DFT results

Within HSE06 on r²SCAN geometries, an O atom (bonded to 2 In and 1 Zn at 2.04 to 2.10 Å) in amorphous InGaZnO4 (defect-free quenched configuration #5) (remark: such values missed their lab check; a learned potential made the glass) is found to have a NQCC C_Q for ¹⁷O of 4.03 MHz.